DFT results

formula & symmetry & system & theory & BEEF-vdW uncertainty in the adsorption energy of CO [eV] \\
\hline
HfZr4N6 & Cmcm & (001) surface & the study of adsorption in BEEF-vdW (on RPBE's structures) & 0.18 \\
(110)-oriented GaNi2Sc surface & Fm-3m & - & the study of adsorption in BEEF-vdW (on RPBE's structures) & 0.21 \\
Ta2Nb2C3 & C2/m & (31-1) surface & the study of adsorption in BEEF-vdW (on RPBE's structures) & 0.32 \\
(20-1)-oriented CoGe3Hf3 surface & C2/m & - & the study of adsorption in BEEF-vdW (on RPBE's structures) & 0.23 \\
LaPt5Ge2 & I4/mmm & (001) surface, slab: large & the study of adsorption in BEEF-vdW (on RPBE's structures) & 0.07 \\
WSi & P4/nmm & (001) surface & the study of adsorption in BEEF-vdW (on RPBE's structures) & 0.31 \\
(221)-oriented B2IrMo2 surface & Pnnm & - & the study of adsorption in BEEF-vdW (on RPBE's structures) & 0.14 \\
Sr2Rh3P3 & Immm & (001) surface & the study of adsorption in BEEF-vdW (on RPBE's structures) & 0.18 \\
(210)-oriented GeHfMo surface & Pnma & - & the study of adsorption in BEEF-vdW (on RPBE's structures) & 0.14 \\